gaseous ScMe (name: methylscandium) was studied in ωB97M-V without VV10//ωB97X-D3(BJ) (remark: not checked against measurements; spin-contaminated), where its mean static electronic polarisability equals 17.4 Å3.

An O atom (bonded to 3 Al at 1.74 to 1.99 Å; 2.5 Å from the defect's centre; 5.3 Å into the amorphous Al2O3 from the interface) at an O vacancy (charge +2; 5.2 Å into the amorphous Al2O3 from the interface) in a stack of a-Al2O3/a-InGa3Zn2O8 stack was studied in HSE06 ΔSCF (remark: atoms' shifts narrowly missed their lab check; one small model of the interface), where its O 1s core-level shift relative to the same atom in the defect-free structure equals 0.98 eV.